First-principles data

| Compound | Case | Functional | Remark | Result |
|---|---|---|---|---|
| freestanding polar orthorhombic (Pmn2_1) HfO$_2$ (100) slab with 8 cation layers | hkl relative to a 3.4 Å × 5.1 Å × 3.8 Å cell, unpassivated | r2SCAN+rVV10 | the same calculation in HSE06 missed its lab check; the k-mesh can miss a band edge | E$_{vac}$ − E$_{VBM}$(bulk) averaged over both surfaces 5.75 eV |
| slab model of the orthorhombic Pca21 Hf$_{0.5}$Zr$_{0.5}$O$_2$ (010) surface (free-standing, 3 cation layers) | polarization along the c axis, alternating Hf/Zr layers, bare surfaces | r2SCAN+rVV10 | not checked against measurements; it may have no barrier to the lower form; only metastable; the k-mesh can miss a band edge | ionisation potential referenced to the higher of the two faces' vacuum levels 7.33 eV; E$_{vac}$ − E$_{VBM}$ at the surface with the lower E$_{vac}$ 7.18 eV; E$_{EA}$ on the high-vacuum-level side of the film 3.69 eV; χ (surface with lower E$_{vac}$) 3.55 eV; calculated bandgap (counting any surface states) 3.6 eV |
| freestanding (110)-oriented tetragonal ZrO$_2$ (P42/nmc) thin film with a thickness of 6 cation layers | 3.6 × 3.6 × 5.2 Å cell setting, bare surfaces, lateral lattice parameters relaxed, areas from the unrelaxed slab | one-shot HSE06 on r2SCAN+rVV10 orbitals and geometries | not checked against measurements; the k-mesh can miss a band edge | energy from the valence band maximum to the vacuum level (average of both surfaces) 8.41 eV; electron affinity χ (two-surface average) 3.41 eV; calculated bandgap (counting any surface states) 5.0 eV |